rocksalt silver monochloride(110) slab in #225, t_film = 9.6 Å by r2SCAN -> surface energy 0.41 J/m²
Li3PS2Se2(100) slab in #113, t_film = 12.3 Å by LDA (remark: doubtful: it includes the strain energy of another functional's geometry) -> surface energy 0.37 J/m²
MoAl5(10-10) slab in #182, t_film = 12.7 Å by PET-OMat-S (machine-learned potential) -> surface energy 1.91 J/m²
TiNbN2(11-20) slab in #187, t_film = 8.9 Å by rev-vdW-DF2 (remark: doubtful: it includes the strain energy of another functional's geometry) -> surface energy 2.97 J/m²
CoCu(11-20) slab in #187, t_film = 4.9 Å by PBE (remark: doubtful: it includes the strain energy of another functional's geometry) -> surface energy 2.37 J/m²
chalcopyrite copper aluminium ditelluride(110) slab, t_film = 6.4 Å by PET-OMat-S+D3(BJ) (machine-learned potential) -> surface energy 0.51 J/m²
ditantalum pentoxide (Ta2O5) in #65, (010)-oriented surface, t_film = 6.6 Å by PBE -> surface energy 0.64 J/m²
MnP-type PdGe in Pnma, (010) surface, 3.6 Å film by PBE -> surface energy 0.88 J/m²
Ta2NbC3(001) slab in #71, t_film = 4.8 Å by RPBE (remark: doubtful: it includes the strain energy of another functional's geometry) -> surface energy 3.38 J/m²
Cu2Ni3Sn2(001) slab in #12, t_film = 4.8 Å by MACE-MPA-0 (machine-learned potential) -> surface energy 1.01 J/m²
beta-Ge3N4 in P63/m, (0001) surface, 6.2 Å film by r2SCAN -> surface energy 2.19 J/m²
TiNbSi4(010) slab in #38, t_film = 7.0 Å by MACE-MPA-0 (machine-learned potential) -> surface energy 2.07 J/m²
ordered CdS0.2Te0.8(11-20) slab in #160, t_film = 4.6 Å by PBE -> surface energy 0.15 J/m²
W2MoSi6(100) slab in #69, t_film = 9.1 Å by SevenNet-0 (machine-learned potential) -> surface energy 1.26 J/m²
CuSn4(110) slab in #68, t_film = 11.4 Å by PBE -> surface energy 0.43 J/m²
ordered In0.5Ga0.5P(100) slab in #31, t_film = 4.0 Å by PET-OMat-S+D3(BJ) (machine-learned potential) -> surface energy 0.74 J/m²
ditantalum carbide (Ta2C) in #166, (11-20)-oriented surface, t_film = 7.7 Å by PBEsol -> surface energy 3.68 J/m²
YLuO3 in P3m1, (11-20) surface, 7.3 Å film by MACE-MPA-0 (machine-learned potential) -> surface energy 1.36 J/m²
rutile-type tungsten(IV) oxide(110) slab, t_film = 3.5 Å by PBEsol -> surface energy 1.63 J/m²
fluorite-type cobalt disilicide(110) slab, t_film = 7.6 Å by PBE -> surface energy 1.70 J/m²
ordered Zr0.5Ti0.5O2(100) slab in #119, t_film = 7.8 Å by CHGNet 0.3.0 (machine-learned potential) -> surface energy 0.53 J/m²
AuCu3-type YIn3 in Pm-3m, (111) surface, 7.9 Å film by PET-MAD-S 1.6 (machine-learned potential) -> surface energy 0.83 J/m²
RuIn3(001) slab in #136, t_film = 3.6 Å by r2SCAN -> surface energy 1.32 J/m²
Zn3S2Se in Cc, (010) surface, 17.2 Å film by PET-OMat-S (machine-learned potential) -> surface energy 0.35 J/m²